Calculated properties

[HSE06+rVV10 on r2SCAN+rVV10 geometries] one W atom on free-standing monolayer 1H-MoS2 with Re in place of one Mo (remark: not checked against measurements; a trap on the path costs more to leave): activation energy for penetration of the sheet from the site where it lands = 2.41 eV
[r2SCAN+rVV10] AlEt3 adsorbed on bare Ti(0001), coverage 0.84 per nm², intact (remark: the slab's magnetism is unchecked; the slab's magnetism is probably much exaggerated; at best metastable, as a reacted form is lower in r2SCAN+rVV10): shortest Al_ads–Ti_surf bond distance = 2.68 Å, shortest C_ads–Ti_surf bond distance = 2.34 Å, shortest H_ads–Ti_surf bond distance = 1.96 Å, maximum adsorption-induced Al–C bond length change = 0.223 Å, maximum adsorption-induced C–H bond length change = 0.099 Å, largest C-C bond length change, adsorbed minus free molecule = 0.013 Å
[r2SCAN] amorphous In-Zn mixed oxide with a molar In-to-Zn ratio of 1:5, O atom (bonded to 1 In and 3 Zn; 3.36 Å from the defect) at an O vacancy holding one H (charge -1; as H on metal; the missing O was bonded to 4 Zn; nearest metals Zn at 1.8 Å, Zn at 1.9 Å, Zn at 2.2 Å, Zn at 2.8 Å and Zn at 3.4 Å) (remark: such values missed their lab check; a learned potential made the glass; it may ionize in a larger cell; metals trap two of the electrons, and in HSE06 such forms are almost never as stable as charge +1): ¹⁷O quadrupole coupling constant (C_Q) = 2.65 MHz, asymmetry parameter of the nuclear quadrupole interaction = 0.29
[r2SCAN] Hf0.5Zr0.5O2 in the tetragonal P42/nmc phase with 3.12% gadolinium and 3.12% tantalum substitution on the cation sublattice, stress-free, one quasi-random Hf15Zr15GdTaO64 cell (remark: not checked against measurements; the cell is held, and may deform if free): average high-frequency dielectric constant ε∞ = 4.90
[a collision-limit estimate on CCSD(T)//PBE0-D3(BJ)] gas-phase reaction InCl3(OH2) → InCl3 + H2O (remark: not checked against measurements): log10(k∞,max/s⁻¹) at 200 °C = 8.0, log10(k∞,max/s⁻¹) at 300 °C = 9.4, log10(k∞,max/s⁻¹) at 400 °C = 10.4
[PBEsol + Boltzmann transport] fcc Rh(100) under a thin melt-quenched SiO2 layer deposited with about 4 extra O atoms per nm², layer of 43 atoms per nm², mean of 2 samples, 116 Å² surface cell (remark: the same calculation in r2SCAN missed its lab check; a learned potential made the layer): diffuse scattering fraction 1 - p (0 for specular scattering) = 0.924, (ρ − ρ_bulk)·d per surface of a thick film = 6.19 μΩ cm nm
[scalar-relativistic r2SCAN] pair of neutral Ar and Mn atoms in vacuum, lowest electronic state found, positive if the Mn end is positive: dipole moment at R = 0.5 Å = -0.31 D, dipole moment at R = 0.6 Å = 1.85 D, dipole moment at R = 0.7 Å = 3.17 D, dipole moment at R = 0.8 Å = 2.45 D, dipole moment at R = 0.9 Å = 1.73 D, dipole moment at R = 1 Å = 0.61 D
[r2SCAN with HSE06 band edges] cuprite Cu2O, H replacing O (HO) (remark: this method missed its lab check): highest stable defect charge state = 1 e, lowest stable charge state = -1 e
[LAK on r2SCAN geometries] amorphous In-Ga-Zn-O (In:Ga:Zn = 5:1:3), O atom (bonded to 1 In, 1 Ga and 1 Zn; to 1 In, 1 Ga and 2 Zn without the defect; 2.49 Å from the defect) at interstitial H (charge +1; as a hydroxyl; nearest metals Ga at 2.4 Å, Zn at 2.5 Å, Zn at 2.6 Å, Zn at 3.1 Å and Ga at 3.2 Å) (remark: such values missed their lab check; a learned potential made the glass; includes a lasting rearrangement of the glass): ¹⁷O quadrupole coupling constant (C_Q) = -4.71 MHz
[RPBE] rocksalt ZrN, As-vacancy pair (AsN–VN), in the lowest form on its migration path (remark: a rival form or path lies close; not checked against measurements): minimum principal component of the elastic dipole tensor (positive = expansive) = 20.8 eV, median of the three elastic dipole tensor eigenvalues (positive when the crystal tends to expand) = 25.2 eV, largest principal value of the elastic dipole tensor (positive for lattice expansion) = 25.2 eV
[scalar-relativistic r2SCAN] pair of neutral C and Ar atoms in vacuum, lowest electronic state found, spin-unrestricted: ⟨S²⟩ value at R = 0.35 Å = 0.00, ⟨S²⟩ value at R = 0.4 Å = 0.00, ⟨S²⟩ value at R = 0.45 Å = 0.00, ⟨S²⟩ value at R = 0.5 Å = 0.00, ⟨S²⟩ value at R = 0.6 Å = 2.01, ⟨S²⟩ value at R = 0.7 Å = 2.01
[LC-ωPBE-D3(BJ)/SMD//B3LYP-D4] aqueous cleavage of the Ge-O bond of GeF3-OSiH3 (a cluster model of SiGe's oxide) by H2O2 (keeping its O-O bond), 3 further explicit waters, etchant at 1 mol/L, associative path (remark: this method missed its lab check): ΔG(separated reactants → product complex) at 25 °C = 6.1 kJ mol⁻¹
[rev-vdW-DF2] reaction Ru(EtCp)(dmpd)* → Ru(CH3C(CH)CHC(CH2)CH3)(EtCp)* + H* on Ru(0001), dmpd: 2,4-dimethylpentadienyl (remark: this method puts whole depositions too far uphill; an adsorbed state has a lower form, perhaps behind a barrier): energy change of the surface reaction, each species adsorbed on its own = -2.95 eV
[r2SCAN+rVV10] bare (110) face of molybdenum, reaction BuSH → C4H9S* + H* (BuSH = butanethiol), 1.12 nm² cell (remark: this method missed its lab check on barriers): surface reaction barrier starting from the adsorbed state = 0.15 eV, TS energy relative to separated reactants = -1.90 eV
[a collision-limit estimate on PBE0-D3(BJ)] gas-phase reaction Hf(SiMe3)Cl3 → HfCl3 + SiMe3 (remark: not checked against measurements): log10(k∞,max/s⁻¹) at 200 °C = -8.5, log10(k∞,max/s⁻¹) at 300 °C = -3.7, log10(k∞,max/s⁻¹) at 400 °C = -0.3
[HSE06 on r2SCAN geometries] amorphous InGaZnO4 (cooled at 270 K/ps), O atom (neighbours Zn at 1.90 Å (which has 4 O), Zn at 1.98 Å (4 O), Zn at 2.01 Å (4 O), Zn at 2.04 Å (4 O); 2.97 Å from the defect) at an O vacancy holding one H (charge +1; as H on metal; the missing O was bonded to 2 In and 2 Zn; nearest metals In at 1.9 Å, In at 2.4 Å, Zn at 2.8 Å, Zn at 2.8 Å and Zn at 3.0 Å) (remark: such values missed their lab check; a learned potential made the glass): ¹⁷O quadrupole coupling constant (C_Q) = 0.92 MHz, asymmetry parameter of the nuclear quadrupole interaction = 0.72
[CCSD(T)//ωB97X-D3(BJ)] dipolar dissociation (DD) channel e⁻ + MoF3Cl3 → F⁻ + [MoF2Cl3]⁺ + e⁻ (gas phase) (remark: not checked against measurements; some of this molecule's thresholds have a large triples correction): thermodynamic threshold (T = 0 K) = 9.02 eV
[B3LYP-D4/C-PCM] the second intermediate in the aqueous cleavage of the B-N bond of B(OH)2-NHSiH3 (a cluster model of SiBN) by acid hydrolysis with H3O⁺, 3 further explicit waters, etchant at 1 mol/L, associative path; at this point: adduct: internuclear distance of the scissile B–N bond to the leaving group = 1.654 Å
[LAK + Boltzmann transport with a constant mean free path] NiSi2P3 (Imm2), r2SCAN structure, axes a < c < b (remark: the same calculation in r2SCAN missed its lab check; so anisotropic that a polycrystal's value can lie far from the mean): 295 K ordinary Hall coeff. (low field, B along a, − for electrons, + for holes) = 55.2 ×10⁻¹⁰ m³/C, weak-field ordinary Hall coefficient at 295 K with the magnetic field along the b axis = 7.52 ×10⁻¹⁰ m³/C, low-field ordinary Hall coefficient RH at 295 K for B ∥ c = 7.42 ×10⁻¹⁰ m³/C, ordinary RH at 295 K (low-field limit, directional average, negative if electron-like) = 23.4 ×10⁻¹⁰ m³/C
[dielectric-dependent range-separated hybrid r2SCAN] C adsorbed on free-standing single-layer 2H-MoS2 (remark: the same atoms are lower as another defect; such values missed their lab check): ε(-/0) − Ev = 2.57 eV, Ec − ε(-/0) = 0.18 eV, ε(0/-1) − E_vac = -4.09 eV
[HISS] V_O defect in amorphous In-Ga-Zn oxide, In/Ga/Zn = 1/1/2, 162-atom sample no. 4 (remark: a learned potential made the glass; not checked against measurements; corrected for the glass's own relaxation): long-range migration barrier from the lowest-energy site, charge state +2 = 1.20 eV
[transition-state theory on optB88-vdW//r2SCAN+rVV10] bare TiN(100) slab, reaction Mo(C6H6)2 → C12H11Mo* + H* (by C-H scission, on the surface's metal atoms), 1.16 nm² cell, gas at 10 Pa (remark: r2SCAN+rVV10 missed its lab check on sticking probabilities; a structure isn't fully relaxed): log10(k_−1/s⁻¹) for the reverse step at 250 °C = -13.4, log10 of the reaction probability per impingement at T = 250 °C = -6.4
[optB88-vdW//rev-vdW-DF2] *HCHO → *HCO + *H on t-WSi2(112) (tetragonal phase, Si-terminated) (remark: the same calculation in rev-vdW-DF2 missed its lab check): activation energy from the adsorbed reactant = 1.20 eV, transition-state energy referenced to the vapour-phase reactant = -0.70 eV
[RPBE//rev-vdW-DF2] dissociation of adsorbed Ti(CH3)Cl3 into adsorbed Ti(CH3)Cl2 and an adsorbed Cl atom on Al-terminated γ-TiAl(110): activation energy from the adsorbed reactant = 0.42 eV, transition-state energy referenced to the vapour-phase reactant = -0.71 eV
[r2SCAN+rVV10 on rescaled r2SCAN geometries] NiSi (Pnma), N trapped at a vacancy of Ni, N next to 3 Si and 1 Ni, including the vacancy's formation, N taken from N2 gas, removed Ni referred to the pure element (remark: not checked against measurements): heat of solution without zero-point correction = 1.90 eV, E_sol incl. r2SCAN ZPE = 1.93 eV
[harmonic transition-state theory on RPBE//rev-vdW-DF2] the reaction AlH2(iPr-amd)* → AlH2* + iPr-amd* on Al/Ni-terminated NiAl(110), iPr-amd: N,N'-diisopropylacetamidinate (remark: a much lower path may exist; further bonds break past the saddle): log10(kf/s⁻¹) at 200 °C = -23.9, log10(kf/s⁻¹) at 300 °C = -17.6, log10(kf/s⁻¹) at 400 °C = -13.1, log10 of the reverse reaction rate per site in s⁻¹ at unit coverages and 300 °C = -3.8, base-10 logarithm of the reactive sticking coefficient at 300 °C = -26.7
[HSE06] GaN, F-H pair (F_i–H_i), charge +1, spin 1/2, about C1 symmetry, nucleus: Ga with 4 N at 1.90 to 1.94 Å, 1.9 Å from the atom with the most spin (remark: a lower, rearranged state exists; the isotropic part lacks core polarization): gallium-69 hyperfine parameter along the principal axis of weakest coupling = -76.4 MHz, middle principal value of A(⁶⁹Ga) by magnitude = -83.7 MHz, ⁶⁹Ga A-tensor eigenvalue of largest magnitude = -89.7 MHz
[PBEsol + Boltzmann transport with a constant relaxation time] cubic ZrH2, r2SCAN structure (remark: the same calculation in r2SCAN missed its lab check on Hall coefficients for a constant mean free path; the lattice has imaginary phonons at 295 K in one or more functionals): ordinary RH (295 K, B → 0) = -1.73 ×10⁻¹⁰ m³/C
[DD-r2SCAN] α-quartz SiO2 (P3_221, #154), C-F pair (CSi–FO), in its lowest form at each charge (remark: the supercell may bias an open shell's anisotropy; not checked against measurements): slope of the defect formation energy versus biaxial strain in the (001) plane (tensile positive) for charge state 0 = -2 meV/%, dE_f/dε for uniaxial stress ∥ [100] (ε > 0 in tension, q = 0, min. over orientations) = -21 meV/%, strain derivative of the defect formation energy for uniaxial stress along [100] (tensile strain positive), charge state 0, maximum over defect orientations = 25 meV/%
[r2SCAN+rVV10] polar orthorhombic (Pca21) ZrO2 with La on 12.5% of the cation sites and Ta on 12.5% of the cation sites, stress-free, one quasi-random Zr24La4Ta4O64 cell (remark: the polar phase is strongly distorted): effective coordination of O atoms = 3.0, mean bond length around O = 2.125 Å
[r2SCAN + spin-orbit coupling] AlAuCa (Pnma, #62), r2SCAN structure, axes b < a < c: G/A (ballistic) across (001) = 0.330 ×10¹⁵ S/m², G/A (ballistic) across (100) = 0.274 ×10¹⁵ S/m², G/A (ballistic) across (010) = 0.394 ×10¹⁵ S/m², G/A (ballistic) across (110) = 0.373 ×10¹⁵ S/m², G/A (ballistic) across (101) = 0.317 ×10¹⁵ S/m², G/A (ballistic) across (011) = 0.396 ×10¹⁵ S/m²
[optB88-vdW//rev-vdW-DF2] dissociation of adsorbed SiIN(CH3)2 into adsorbed N(CH3)2 and SiI on the Si-terminated NbSi2(10-12) surface (remark: not checked against measurements; a pose with a barely broken bond is lower): energy change of the surface reaction, each species adsorbed on its own = -0.36 eV